rev-vdW-DF2 predicts that a neutral tellurium antisite on the selenium site in hexagonal WMoSe2Te2 [No. 187] (24 atoms/cell) has a mean outward shift of the defect site's first shell of neighbours of 0.050 Å and a largest shift of a host atom of 0.051 Å.

DFT (LDA) gives the (100) face of orthorhombic LiC [No. 71] (thickness t = 9.1 Å) an electron affinity of 3.02 eV.

DFT-PBEsol gives orthorhombic PtCo2Si6 [No. 71] a volume of 13.5 Å³/atom.

r²SCAN+SOC gives the (0001) surface of Sn3Bi2 [P-3m1] (14.0 Å film) a work function of 3.96 eV.

HSEsol predicts that cubic Ag8S3O [No. 216] (remark: doubtful: it includes the strain energy of another functional's geometry) has an energy of mixing from Ag2O and Ag2S in the Pn-3m structure of 30.54 meV/atom.

DFT-r2SCAN predicts that the (010) face of monoclinic TaNbO5 [No. 8] (thickness t = 5.8 Å) has an electron affinity of 3.70 eV.

HSE06@PBE gives the (10-10) face of trigonal Cd5MgS5Se [No. 157] (thickness t = 6.2 Å) a theoretical smallest direct gap of 3.051 eV.

DFT (LDA) gives monoclinic gallium sesquisulfide a shortest distance between two atoms of 2.210 Å.

PBE+D3(BJ) gives In9Ga3Se9Te2S [P31m] (remark: doubtful: the gap is so narrow that the bands may be inverted) a mean electron effective mass of 0.07 m_e.

DFT-PBEsol predicts that Sc substituting for Zr in Zr2NiAs2 [P63/mmc] (25% Sc) has a lattice constant a of 3.915 Å, a lattice constant c of 12.92 Å, a mean distance from the doped site to its 9 nearest neighbours of 2.828 Å and a change in volume per atom of 0.228 %.

PBE+D3 predicts that Bi substituting for Te in Sn2S2SeTe [P3m1] (under -0.75% of biaxial strain in the (0001) plane (on the ordered crystal's own axes), 1 in 4) has a density of states within about 0.4 eV of the Fermi level of 0.302 states/eV per atom.

DFT-HSE06 predicts that Pb substituting for Ga in AgGaTe2 [I-42d] (1 in 8) has a largest spin moment on one atom of 0.100 μB.